With r2SCAN+rVV10, we obtain for BiLiO<sub>3</sub> (R-3c) (with the lattice vectors of LiNbO<sub>3</sub>) a computed smallest valence-to-conduction band gap at the same k-point of 1.668 eV. As measured, unstrained BiLiO3 (Pccn) has an optical gap of 1.7 eV (diffuse reflectance).